Calculated properties

With optB86b-vdW, we obtain for FeZn [Pm3̄m] a volume of 12.2 Å³ per atom.
With PET-MAD-S 1.6 (machine-learned potential), we obtain for Cu2NF [P-4m2] a volume of 11.5 Å³ per atom.